LiAgTiO3 (C2/m); HSE06; calculated smallest direct gap 3.23 eV; calculated E_gap with SO coupling 3.18 eV; calculated density 5.27 g/cm³; energy above the convex hull of competing phases 4 meV per atom
triclinic CaN5OTa3 (P1, #1); HSE06; calculated smallest direct gap 3.09 eV; calculated E_gap with SO coupling 2.95 eV; calculated density 9.16 g/cm³; energy above the convex hull of competing phases 70 meV per atom
orthorhombic Ga2GeO5 (Pbcm, #57); HSE06; calculated smallest direct gap 4.45 eV
orthorhombic ordered Hf0.5Ti0.5O2 (Pca2_1, #29); HSE06; calculated smallest direct gap 4.63 eV
rhombohedral NaO2Tm (R-3m, #166); HSE06 (remark: 4f levels left out); calculated smallest direct gap 5.94 eV; calculated E_gap with SO coupling 5.90 eV
orthorhombic magnesium germanium arsenide (Pna2_1, #33); HSE06; calculated smallest direct gap 1.59 eV; calculated density 4.13 g/cm³; energy above the convex hull of competing phases 11 meV per atom
TlCa2SbO6 (P21/c); HSE06; calculated smallest direct gap 2.79 eV
phenakite-type Be2GeO4; HSE06; calculated smallest direct gap 6.25 eV; calculated E_gap with SO coupling 6.25 eV; calculated density 3.90 g/cm³; energy above the convex hull of competing phases -24 meV per atom [experimental value: density = 3.868 g/cm³ (R-3)]